- SiFI₂(ads) → SiFI(ads) + I(ads) on CoSi₂(110) with mixed Co/Si termination: r²SCAN+rVV10//rev-vdW-DF2 (remark: the same calculation in rev-vdW-DF2 missed its lab check) activation barrier from the adsorbed reactant 0.03 eV
- reaction Mo((CH3)3CN)2(N(CH3)2)2* → Mo((CH3)3CN)2(N(CH3)2)* + N(CH3)2* on Mo/Si-terminated tetragonal MoSi2(110): RPBE//rev-vdW-DF2 (remark: this method puts whole depositions too far uphill) reaction energy (each species adsorbed separately) -1.50 eV